monoclinic AlGaNb2O8 (Cm), +0.5% axial strain in the [001] direction; G0W0+BSE; E_b (lowest direct exciton) 1.058 eV; lowest dipole-allowed exciton energy 4.980 eV; refractive index n at 589 nm with electron-hole interaction 2.069
HgPbF6 (R-3); G0W0+BSE; E_b (lowest direct exciton) 0.816 eV; refractive index n at 589 nm with electron-hole interaction 1.670
monoclinic ordered Zr0.25Ti0.75O2 (Pm); HSE06+BSE; E_b (lowest direct exciton) 0.525 eV; lowest dipole-allowed exciton energy 3.720 eV; refractive index n at 589 nm with electron-hole interaction 2.469
rhombohedral Ag2SnCl6 (R-3), -3% biaxial strain parallel to (0001); HSE06+BSE; E_b (lowest direct exciton) 0.731 eV
Na2AlH5 (P4/mmm); HSE06+BSE; E_b (lowest direct exciton) 0.721 eV
CS2 (P42/mnm), at 1.5 GPa; HSE06+BSE; E_b (lowest direct exciton) 1.772 eV; lowest dipole-allowed exciton energy 1.982 eV
C2H8FN4O4P (Cc); HSE06+BSE; E_b (lowest direct exciton) 3.016 eV; lowest dipole-allowed exciton energy 4.800 eV; refractive index n at 589 nm with electron-hole interaction 1.696
wolframite-type ScTaO4 (P2/c); HSE06+BSE; E_b (lowest direct exciton) 0.633 eV; lowest dipole-allowed exciton energy 5.279 eV; refractive index n at 589 nm with electron-hole interaction 2.240
trigonal CsTlSnF6 (P312); HSE06+BSE; E_b (lowest direct exciton) 2.121 eV; lowest dipole-allowed exciton energy 4.034 eV; refractive index n at 589 nm with electron-hole interaction 1.643
KCN (Cc), at 1.5 GPa; HSE06+BSE; E_b (lowest direct exciton) 2.637 eV; lowest dipole-allowed exciton energy 4.109 eV; optical reflectivity at a wavelength of 589 nm 5.394 %; RI at 589 nm 1.605; vs expt.: KCN (cubic, Fm-3m) at ambient pressure: refractive index = 1.41 (at 589 nm)
trigonal ZrP2O6H2 (P-3m1); HSE06+BSE; E_b (lowest direct exciton) 1.173 eV; refractive index n at 589 nm with electron-hole interaction 1.821
triclinic C4H12F4O2Se2Sn2 (P-1), uniaxial strain ∥ [100]: +2.4%, transverse dimensions constant; HSE06+BSE; E_b (lowest direct exciton) 1.697 eV; lowest dipole-allowed exciton energy 3.347 eV; refractive index n at 589 nm with electron-hole interaction 1.910